{"compound": "missing oxygen atom in amorphous In-Zn oxide with an In-to-Zn atomic ratio of 1:5", "system": "independent structural model 5 with 150 atoms", "method": "HISS + transition-state theory with r²SCAN prefactors", "remark": "a learned potential made the glass; not checked against measurements", "log10 of the diffusivity's Arrhenius prefactor in cm²/s (charge +2, 100 to 400 °C)": -0.6}
{"compound": "O-site vacancy in amorphous quaternary In–Ga–Zn–O, In:Ga:Zn = 1:2:1", "system": "independent structural model 3 with 171 atoms", "method": "DD-PBE0 + transition-state theory with r²SCAN prefactors", "remark": "a learned potential made the glass; not checked against measurements; corrected for the glass's own relaxation", "log10 of the diffusivity's Arrhenius prefactor in cm²/s (charge +2, 100 to 400 °C)": -2.5}
{"compound": "H at an interstitial site in amorphous In-Zn oxide (In:Zn = 1:1 at. ratio)", "system": "independent structural model 1 with 162 atoms", "method": "HISS + transition-state theory with r²SCAN prefactors", "remark": "a learned potential made the glass; the activation energy is too high, to judge by measurements", "log10 of the diffusivity's Arrhenius prefactor in cm²/s (charge +1, 100 to 400 °C)": -1.4}
{"compound": "H at an interstitial site in amorphous In-Ga-Zn oxide (In:Ga:Zn = 1:3:2 at. ratio)", "system": "independent structural model 5 with 168 atoms", "method": "HSE06 (relaxed in HSE06) + transition-state theory with r²SCAN prefactors", "remark": "a learned potential made the glass; the activation energy is too high, to judge by measurements", "log10 of the diffusivity's Arrhenius prefactor in cm²/s (charge +1, 100 to 400 °C)": -1.0}
{"compound": "missing oxygen atom in amorphous Ga-Zn oxide with an Ga-to-Zn atomic ratio of 1:5", "system": "independent structural model 1 with 150 atoms", "method": "DD-PBE0 + transition-state theory with r²SCAN prefactors", "remark": "a learned potential made the glass; not checked against measurements", "log10 of the diffusivity's Arrhenius prefactor in cm²/s (charge +2, 100 to 400 °C)": -1.4}
{"compound": "H at an interstitial site in amorphous In-Ga oxide (In:Ga = 1:1 at. ratio)", "system": "independent structural model 1 with 180 atoms", "method": "HISS + transition-state theory with r²SCAN prefactors", "remark": "a learned potential made the glass; the activation energy is too high, to judge by measurements", "log10 of the diffusivity's Arrhenius prefactor in cm²/s (charge +1, 100 to 400 °C)": 0.2}
{"compound": "H at an interstitial site in amorphous In-Ga-Zn oxide (In:Ga:Zn = 1:1:2 at. ratio)", "system": "independent structural model 1 with 162 atoms", "method": "HSE06 + transition-state theory with r²SCAN prefactors", "remark": "a learned potential made the glass; the activation energy is too high, to judge by measurements", "log10 of the diffusivity's Arrhenius prefactor in cm²/s (charge +1, 100 to 400 °C)": -1.4}
{"compound": "interstitial H in amorphous Ga-Zn oxide (Ga:Zn = 1:1)", "system": "162-atom sample no. 1", "method": "HISS + transition-state theory with r²SCAN prefactors", "remark": "a learned potential made the glass; the activation energy is too high, to judge by measurements", "log10 of the diffusivity's Arrhenius prefactor in cm²/s (charge +1, 100 to 400 °C)": -0.1}
{"compound": "interstitial H in loosely packed, low-density amorphous InGaZnO4 (5.53 g/cm³)", "system": "independent structural model 2 with 168 atoms", "method": "DD-PBE0 + transition-state theory with r²SCAN prefactors", "remark": "a learned potential made the glass; the activation energy is too high, to judge by measurements", "log10 of the diffusivity's Arrhenius prefactor in cm²/s (charge +1, 100 to 400 °C)": -1.7}
{"compound": "interstitial H in amorphous In-Ga-Zn oxide (In:Ga:Zn = 3:2:1)", "system": "174-atom sample no. 3", "method": "DD-PBE0 + transition-state theory with r²SCAN prefactors", "remark": "a learned potential made the glass; the activation energy is too high, to judge by measurements", "log10 of the diffusivity's Arrhenius prefactor in cm²/s (charge +1, 100 to 400 °C)": -0.2}